Calculated properties

LiSrAuS2 (P2/c) | r2SCAN meta-GGA | valence-band hole effective mass at an angle of 16° to c: 0.58 m_0 | mh at 16° to the (100) plane normal: 0.85 m_0 | hole effective mass along the b axis: 1.1 m_0
manganese titanium oxide (MnTi3O8) (P63mc) | r2SCAN+U | effective mass of holes in the a–b plane: 6.7 m_0 | effective mass of holes in the c direction: 3.5 m_0
La3Cr2CmV2O12 (Pmm2) | r2SCAN+U | a-axis hole mass mh,a: 4.7 m_0 | hole effective mass along the b axis: 5.7 m_0 | effective mass of holes in the c direction: 18 m_0
C20H12F6O4 (P-1) | r2SCAN+rVV10 | hole effective mass at 2 degrees from the crystallographic a direction: 5.6 m_0 | effective hole mass at 14 degrees from the direction perpendicular to the a–c plane: 26 m_0
Tl2AcSbTe4 (P2/m) | r2SCAN+rVV10 | hole mass 3° off the ab-plane normal: 0.25 m_0 | hole effective mass along the b axis: 0.30 m_0 | hole effective mass at 3 degrees from the crystallographic a direction: 0.34 m_0
ZnMnO(AsO4) (Pnma) | r2SCAN+U | a-axis hole mass mh,a: 1.3 m_0 | effective mass of holes in the c direction: 1.3 m_0 | hole effective mass along the b axis: 1.5 m_0
potassium sodium tin chloride (KNa2Sn2Cl7) (Imm2) | r2SCAN+rVV10 | a-axis hole mass mh,a: 0.26 m_0 | effective mass of holes in the c direction: 0.33 m_0
Te3SeO8 (P-1) | r2SCAN+rVV10 | mh at 37° to the (100) plane normal: 1.9 m_0 | effective hole mass at 23 degrees from the direction perpendicular to the a–c plane: 2.6 m_0 | valence-band hole effective mass at an angle of 43° to c: 5.0 m_0